m-ZrO<sub>2</sub>, Ti<sub>Zr</sub>–V<sub>O</sub> pair, charge 0, spin 1, on the O site with 3 Zr at a mean 2.09 Å, about C1 symmetry, nucleus: Zr with 6 O at 2.03 to 2.26 Å, 3.39 Å from the atom with the most spin by DD-PBE0 on HSE06 geometries (remark: not checked against measurements) -> quadrupole coupling eQVzz/h of ⁹¹Zr -47.1 MHz